{"formula": "trigonal N₂Nd₃O", "sg": "P3̄m1, trigonal", "xc": "r2SCAN meta-GGA", "formation energy per atom [eV per atom]": -2.14}
{"formula": "monoclinic strontium dioxide (SrO₂)", "sg": "C2/c, monoclinic", "xc": "r²SCAN+rVV10", "formation energy per atom [eV per atom]": -2.17, "experimental value": "SrO2 (I4/mmm): formation enthalpy -153.6 kcal/mol (298 K)"}